First-principles data

compound & space group & functional & result \\
\hline
GaGe$_{2}$Te & P-3m1 & r²SCAN+rVV10 & volume 26.4 Å³/atom \\
Pb$_{3}$Ti$_{2}$O$_{7}$ & Cmc2$_{1}$ & HSE06+D3 & calculated band gap 3.42 eV \\